Formula  Symmetry  System  Functional  Remark  Result
α-quartz SiO2  P3221  C on O's site next to S on O's site, charge +1, C1 symmetry, local vibrational mode: the only one, in a phonon gap  RPBE at r²SCAN's lattice  its lab check passed, but had no case like this  harmonic frequency ω 954 cm^-1
clean Si(111)-2×2 with adatoms  -  band of the rock of SiH2 bonded to Cl and Si (mixed with the motion of the slab's own bonds; one mode per cell) at the reacting site after the step SiH2Cl2(g) → SiH2Cl* + Cl* (at an adatom and the nearest rest atom (bare Si and bare Si)), cell area 1.5 nm²  r²SCAN+rVV10  the product may have lower forms  harmonic frequency ω 485 cm^-1; harmonic frequency of the deuterated isotopologue (D replacing H) 409 cm^-1
4H-SiC  P63mc  interstitial Si, 4H polytype, charge 0, Cs symmetry, local vibrational mode: the highest of 4 found about its light atoms, mainly a stretch of C-Si  PBEsol at r²SCAN's lattice  further local modes may be missing  harmonic frequency ω 1008 cm^-1
otherwise H-covered Ge(001)-2×1, with its top layer of Si  -  band of the rock of SiH2 bonded to two Ge (one mode per cell) at the reacting site before the step Cl* + H* → HCl(g) (with both atoms from the first of two neighbouring top atoms that aren't dimerised (SiH-Cl and SiH-H); each site atom also has an outer H), 2.6 nm² cell  DFT-PBEsol  -  harmonic frequency ω 355 cm^-1
amorphous Al₂O₃ surface carrying 7.2 × 10¹⁴ OH/cm²  -  band of the antisymmetric Si-C stretch of CH3 bonded to Si (mixed with the rock of CH3 bonded to Si; 2 modes per cell) at the reacting site after the step O-H* + SiMe3(NMe2) → O-SiMe3* + HNMe2, cell area 1.1 nm²  rev-vdW-DF2  such values missed their lab check in r2SCAN+rVV10; one small patch, and a learned potential made the glass; the product may have lower forms  harmonic freq. (intensity-weighted avg.) 662 cm^-1
m-HfO₂  -  N–N complex (N(O)–N(O)), charge +2, at a 3-fold site of O, C1 symmetry, local vibrational mode: the only one, mainly a stretch of N-N  PBEsol at r²SCAN's lattice  its lab check passed, but had no case like this; the ground state's spin is unsure  harmonic frequency ω 1442 cm^-1
wurtzite GaN  P63mc  vacancy of N next to interstitial H, charge +2, C3v symmetry, local vibrational mode: the highest of 2, 2-fold degenerate  RPBE at r²SCAN's lattice  the H fills the vacancy; may lie within the host's longitudinal optical band  harmonic vibrational frequency (72-site supercell, single k-point) 772 cm^-1
β-Si₃N₄(0001) with 6.0 NH₂/nm² and 6.0 NH/nm²  -  band of the Mo-C stretch of C bonded to Mo and O (the lower in wavenumber of 2 such; one mode per cell) at the reacting site after the step Mo(CO)6 → Mo(CO)5* + CO, cell area 1.5 nm²  DFT-PBEsol  such values missed their lab check in r2SCAN+rVV10; the product may have lower forms  harmonic frequency ω 433 cm^-1
bixbyite In2O3  Ia-3  N on O's site next to Si on In's site, charge +3, C1 symmetry, local vibrational mode: the 3rd highest of 6  DFT (r2SCAN)  its lab check passed, but had no case like this  harmonic frequency ω 743 cm^-1; wavenumber ν̃ in the harmonic approximation (Si-30 replacing Si-28 on the defect's Si site) 732 cm^-1; harmonic vibrational frequency with ¹⁸O substituted for ¹⁶O at an O site 1.73 Å from the defect Si atom 732 cm^-1
MgO  Fm3̄m  H–B complex (Hᵢ–B(Mg)), charge +2, Cs symmetry, local vibrational mode: the 2nd highest of 7, mainly a stretch of O-B  DFT (r2SCAN)  its lab check passed, but had no case like this  harmonic frequency ω 1198 cm^-1; harmonic wavenumber with deuterium substituted for the hydrogen atom of the defect 1192 cm^-1; harmonic wavenumber ν̃ after ¹¹B → ¹⁰B isotope substitution of the defect boron atom 1240 cm^-1; harmonic vibrational frequency with ¹⁸O substituted for ¹⁶O at an O site 1.40 Å from the defect B atom 1188 cm^-1
AlN(10-10), with one NH2 on each top Al and one H on each top N  -  band of the rock of NH2 bonded to Al (the higher in wavenumber of 2 such; one mode per cell) at the reacting site after the step N-H* + Hf(NMe2)4 → N-Hf(NMe2)3* + HNMe2, 0.9 nm² cell  rev-vdW-DF2  the product may have lower forms; less sure, as it couples to atoms that were held  harmonic frequency ω 762 cm^-1
HfZrO4  Pc  N on O's site next to Sr on Hf's site, polar orthorhombic phase, Hf and Zr in alternate (001) planes, charge 0, at a 3-fold site of O, C1 symmetry, local vibrational mode: the only one, mainly a stretch of O-N  DFT (r2SCAN)  its lab check passed, but had no case like this  harmonic frequency ω 1012 cm^-1; harmonic vibrational frequency with the defect's ¹⁴N replaced by ¹⁵N 994 cm^-1; harmonic vibrational frequency with ¹⁸O substituted for ¹⁶O at an O site 1.39 Å from the defect N atom 986 cm^-1